Relaxed structures from a DFT study of BF3 adsorbed on α-cristobalite SiO2(101) with 4.9 F per nm²

They can include metastable forms and reference structures, such as a clean host or a free molecule. Learned potentials proposed many of the starting structures, and made any amorphous part.

A slab (BF11H8O56Si32), relaxed in r2SCAN+rVV10 with the first 40 atoms held:
108
Lattice="12.8567 0 0 -2.0524 12.6918 0 0 0 25" pbc="T T F"
H 7.08 2.814 5
H 3.353 5.987 5
H -0.375 9.16 5
H 8.755 12.333 5
H 1.73 0.184 5.474
H 10.859 3.357 5.474
H 7.132 6.53 5.474
H 3.405 9.703 5.474
O 5.86 1.102 6.332
O 2.133 4.275 6.332
O 11.262 7.448 6.332
O 7.535 10.621 6.332
Si 6.589 2.542 6.355
Si 2.862 5.715 6.355
Si -0.866 8.888 6.355
Si 8.264 12.061 6.355
Si 2.254 0.294 6.843
O 9.267 0.518 6.773
Si 11.383 3.467 6.843
O 5.539 3.691 6.773
Si 7.656 6.64 6.843
O 1.812 6.864 6.773
Si 3.929 9.813 6.843
O 10.941 10.037 6.773
O 0 2.816 6.898
O 9.129 5.989 6.898
O 5.402 9.162 6.898
O 1.675 12.335 6.898
Si 5.232 0.017 7.345
O 2.383 1.84 7.29
Si 1.505 3.19 7.345
O 11.512 5.013 7.29
Si 10.634 6.363 7.345
O 7.785 8.186 7.29
Si 6.907 9.536 7.345
O 4.058 11.358 7.29
O 7.806 2.577 7.414
O 4.078 5.75 7.414
O 0.351 8.923 7.414
O 9.48 12.096 7.414
Si 9.103 1.718 7.844
Si 5.376 4.891 7.846
Si 1.649 8.065 7.845
Si 10.778 11.237 7.844
O 10.408 2.672 7.866
O 6.68 5.846 7.865
O 2.953 9.02 7.865
O -0.776 12.194 7.866
O 5.267 0.65 8.832
O 1.535 3.814 8.836
O 10.661 6.996 8.832
O 6.939 10.168 8.832
O 8.891 1.127 9.329
O 5.178 4.297 9.332
O 1.453 7.471 9.332
O 10.58 10.632 9.324
Si 4.722 0.374 10.324
Si 0.998 3.551 10.333
O 9.392 5.27 10.316
Si 10.117 6.714 10.325
O 5.657 8.453 10.321
Si 6.396 9.89 10.325
O 1.93 11.63 10.318
O 0.258 2.115 10.356
O 3.676 1.529 10.739
O -0.047 4.708 10.741
O 5.348 11.043 10.741
O 10.99 0.616 10.842
Si 9.516 1.273 10.812
Si 5.799 4.449 10.818
Si 2.071 7.626 10.819
O 9.059 7.853 10.752
Si -1.655 10.777 10.81
O 7.27 3.79 10.877
O 3.54 6.962 10.882
O -0.178 10.131 10.867
O 9.669 2.823 11.238
O 5.942 6.002 11.234
O 2.222 9.18 11.233
O -1.521 12.335 11.219
Si 12.49 0.969 11.292
Si 8.777 4.159 11.305
Si 5.048 7.336 11.306
Si 1.323 10.511 11.303
O 5.939 0.412 11.383
O 2.22 3.596 11.383
O 11.337 6.763 11.379
O 7.617 9.933 11.376
O 8.543 0.5 11.833
Si 3.518 2.738 11.799
O 4.824 3.673 11.837
Si -0.215 5.918 11.798
O 1.087 6.859 11.836
Si 8.912 9.076 11.8
O 10.235 9.987 11.82
Si 5.188 12.251 11.801
F 12.495 1.484 12.789
F 8.808 4.727 12.77
F 5.079 7.898 12.774
F 1.347 11.074 12.769
F 3.3 2.154 13.236
F -0.426 5.331 13.235
F 8.7 8.512 13.246
F 4.976 11.67 13.239
F 8.891 11.97 13.649
F -1.803 11.776 14.316
B 9.861 12.298 14.484
F 11.666 0.407 15.486

A slab (BF11H8O56Si32), relaxed in r2SCAN+rVV10 with the first 40 atoms held:
108
Lattice="12.8567 0 0 -2.0524 12.6918 0 0 0 25" pbc="T T F"
H 7.08 2.814 5
H 3.353 5.987 5
H -0.375 9.16 5
H 8.755 12.333 5
H 1.73 0.184 5.474
H 10.859 3.357 5.474
H 7.132 6.53 5.474
H 3.405 9.703 5.474
O 5.86 1.102 6.332
O 2.133 4.275 6.332
O 11.262 7.448 6.332
O 7.535 10.621 6.332
Si 6.589 2.542 6.355
Si 2.862 5.715 6.355
Si -0.866 8.888 6.355
Si 8.264 12.061 6.355
Si 2.254 0.294 6.843
O 9.267 0.518 6.773
Si 11.383 3.467 6.843
O 5.539 3.691 6.773
Si 7.656 6.64 6.843
O 1.812 6.864 6.773
Si 3.929 9.813 6.843
O 10.941 10.037 6.773
O 0 2.816 6.898
O 9.129 5.989 6.898
O 5.402 9.162 6.898
O 1.675 12.335 6.898
Si 5.232 0.017 7.345
O 2.383 1.84 7.29
Si 1.505 3.19 7.345
O 11.512 5.013 7.29
Si 10.634 6.363 7.345
O 7.785 8.186 7.29
Si 6.907 9.536 7.345
O 4.058 11.358 7.29
O 7.806 2.577 7.414
O 4.078 5.75 7.414
O 0.351 8.923 7.414
O 9.48 12.096 7.414
Si 9.104 1.718 7.846
Si 5.376 4.891 7.846
Si 1.649 8.064 7.845
Si 10.778 11.237 7.845
O 10.407 2.673 7.866
O 6.68 5.846 7.865
O 2.953 9.02 7.865
O -0.774 12.192 7.865
O 5.263 0.649 8.832
O 1.54 3.825 8.831
O 10.658 6.993 8.834
O 6.94 10.166 8.832
O 8.905 1.122 9.332
O 5.174 4.298 9.331
O 1.448 7.471 9.33
O 10.576 10.642 9.329
Si 4.708 0.376 10.321
O 0.245 2.109 10.302
Si 0.981 3.547 10.318
O 9.354 5.291 10.321
Si 10.103 6.724 10.325
O 5.64 8.457 10.318
Si 6.385 9.891 10.32
O 1.918 11.631 10.32
O 3.665 1.533 10.733
O -0.065 4.704 10.726
O 9.062 7.883 10.741
O 5.336 11.05 10.721
Si 9.52 1.286 10.82
Si 5.781 4.453 10.823
Si 2.056 7.624 10.821
Si -1.668 10.796 10.818
O 10.992 0.636 10.894
O 7.249 3.79 10.896
O 3.527 6.964 10.892
O -0.196 10.136 10.882
O 9.65 2.84 11.231
O 5.928 6.008 11.236
O 2.204 9.179 11.235
O -1.518 12.35 11.227
Si 12.506 0.997 11.305
Si 8.756 4.172 11.312
Si 5.035 7.341 11.309
Si 1.309 10.512 11.306
O 5.927 0.417 11.38
O 2.191 3.584 11.385
O 11.32 6.754 11.384
O 7.596 9.938 11.384
O 8.54 0.496 11.834
Si 3.496 2.738 11.797
O 4.795 3.684 11.836
Si -0.231 5.907 11.792
O 1.069 6.853 11.831
Si 8.901 9.092 11.803
O 10.211 10.021 11.831
Si 5.176 12.253 11.781
F 12.586 1.575 12.764
F 8.795 4.734 12.779
F 5.073 7.91 12.773
F 1.345 11.078 12.772
F 3.29 2.146 13.232
F -0.434 5.315 13.228
F 8.69 8.509 13.24
F 4.986 11.671 13.224
F 8.664 12.029 13.629
F 10.063 1.462 14.108
B 9.971 0.171 14.328
F 7.111 12.402 15.246

A slab (BF11H8O56Si32), relaxed in r2SCAN+rVV10 with the first 40 atoms held:
108
Lattice="12.8567 0 0 -2.0524 12.6918 0 0 0 25" pbc="T T F"
H 7.08 2.814 5
H 3.353 5.987 5
H -0.375 9.16 5
H 8.755 12.333 5
H 1.73 0.184 5.474
H 10.859 3.357 5.474
H 7.132 6.53 5.474
H 3.405 9.703 5.474
O 5.86 1.102 6.332
O 2.133 4.275 6.332
O 11.262 7.448 6.332
O 7.535 10.621 6.332
Si 6.589 2.542 6.355
Si 2.862 5.715 6.355
Si -0.866 8.888 6.355
Si 8.264 12.061 6.355
Si 2.254 0.294 6.843
O 9.267 0.518 6.773
Si 11.383 3.467 6.843
O 5.539 3.691 6.773
Si 7.656 6.64 6.843
O 1.812 6.864 6.773
Si 3.929 9.813 6.843
O 10.941 10.037 6.773
O 0 2.816 6.898
O 9.129 5.989 6.898
O 5.402 9.162 6.898
O 1.675 12.335 6.898
Si 5.232 0.017 7.345
O 2.383 1.84 7.29
Si 1.505 3.19 7.345
O 11.512 5.013 7.29
Si 10.634 6.363 7.345
O 7.785 8.186 7.29
Si 6.907 9.536 7.345
O 4.058 11.358 7.29
O 7.806 2.577 7.414
O 4.078 5.75 7.414
O 0.351 8.923 7.414
O 9.48 12.096 7.414
Si 9.105 1.719 7.844
Si 5.376 4.892 7.845
Si 1.649 8.064 7.845
Si 10.778 11.237 7.846
O 10.408 2.674 7.866
O 6.68 5.846 7.865
O 2.953 9.019 7.865
O -0.774 12.192 7.865
O 5.266 0.64 8.837
O 1.535 3.817 8.834
O 10.665 6.994 8.832
O 6.936 10.166 8.833
O 8.905 1.125 9.328
O 5.175 4.297 9.33
O 1.444 7.469 9.329
O 10.577 10.645 9.332
Si 4.695 0.369 10.321
O 0.227 2.116 10.322
Si 0.976 3.548 10.323
O 9.353 5.296 10.313
Si 10.105 6.727 10.321
O 5.615 8.46 10.302
Si 6.374 9.886 10.318
O 1.889 11.632 10.309
O 3.662 1.538 10.726
O -0.064 4.712 10.727
O 9.068 7.891 10.728
O 5.338 11.055 10.728
Si 9.512 1.291 10.818
Si 5.781 4.456 10.822
Si 2.05 7.626 10.821
Si -1.679 10.802 10.826
O 10.976 0.622 10.9
O 7.251 3.795 10.896
O 3.517 6.96 10.894
O -0.212 10.134 10.904
O 9.66 2.846 11.224
O 5.924 6.012 11.23
O 2.197 9.183 11.227
O -1.527 12.358 11.233
Si 12.486 0.997 11.315
Si 8.76 4.176 11.306
Si 5.026 7.343 11.303
Si 1.299 10.513 11.307
O 5.898 0.39 11.4
O 2.188 3.585 11.387
O 11.315 6.756 11.387
O 7.576 9.911 11.388
O 8.508 0.536 11.824
Si 3.496 2.739 11.794
O 4.795 3.686 11.833
Si -0.233 5.911 11.796
O 1.063 6.862 11.835
Si 8.894 9.086 11.803
O 10.185 10.042 11.837
Si 5.175 12.264 11.781
F 12.53 1.563 12.78
F 8.804 4.739 12.773
F 5.069 7.918 12.764
F 1.353 11.082 12.771
F 3.293 2.143 13.228
F -0.437 5.317 13.23
F 8.705 8.48 13.234
F 5.01 11.671 13.233
F 7.82 11.343 13.947
F 6.442 9.737 14.78
B 6.901 10.962 14.816
F 6.504 11.8 15.741
